First-principles data

DFT (PBEsol) predicts that SrTi3O6 (space group P4/mmm) has a density of states within about 0.2 eV of the Fermi level of 0.450 states/eV per atom and a spin polarisation near the Fermi level of 72.71 %.

DFT (r2SCAN) gives Mo3 N2 Zr1 (space group No. 38) (under an applied pressure of 15 GPa) a lattice constant a of 3.005 Å, a lattice constant b of 6.923 Å, a lattice constant c of 7.244 Å, a density of 8.972 g/cm³, a mean distance to the nearest neighbour of 2.019 Å and a mean distance from the Mo site to its 3 nearest neighbours of 2.060 Å.

MACE-MPA-0 (machine-learned potential) predicts that Mn3 Sn2 Ta3 (space group No. 187) (remark: without LO-TO splitting) has a top optical phonon of 170 cm⁻¹.

DFT (PBE) predicts that Zn5SSe3Te (space group Imm2) (+1.6% biaxial strain in the (001) plane) (remark: doubtful) has a static permittivity of 11.3.

DFT (PBE) gives Y2NbTe2S (space group P-3m1) a volume of 24.2 Å³ per atom.

DFT (PBE) gives wolframite-type scandium orthotantalate (remark: doubtful) a hole mass (harmonic mean over directions) of 3.235 m_e.

GLLB-SC predicts that Ba1 O6 Sr1 Zr2 (space group No. 123) ((001)-plane biaxial strain: +1.2%) (remark: doubtful) has a hole mass (harmonic mean over directions) of 1.573 m_e.

MACE-MPA-0+D3(BJ) (machine-learned potential) gives ordered WS1.25Se0.75 (space group No. 8) (Cm configuration, 40% heteroatomic pairs) an energy relative to the Cm order with 50% unlike pairs of 0.649 meV/atom.